Calculated properties

We ran HSE06 on Zn5Si (P-62m) (on the lattice of Cu5Si) and found that its calculated band gap is 0.0 eV.
We ran HSE06 on tetragonal intermetallic V2MnIr2Ru (#107) (remark: doubtful) and found that its mean atomic volume is 14 Å^3/atom.
When tetragonal intermetallic Ca2CuIn (#123) (using the Ca2AgIn cell parameters) is calculated with r²SCAN-L (remark: doubtful), the Fermi velocity averaged over the Fermi surface is 4.827 10⁵ m/s.
We ran r²SCAN+SOC on HfWCS (P-6m2) and found that its D(E) averaged from about 0.2 eV below to about 0.2 eV above E_F is 0.380 states/eV per atom.